DFT results

| Crystal | Space group | Method | ΔE from this crystal to the lowest-energy alternative found by structure search [meV atom⁻¹] |
|---|---|---|---|
| Hg₂ZnTe₃ | Cc | a search for other structures (r2SCAN, from learned potentials' guesses) | 0.0 |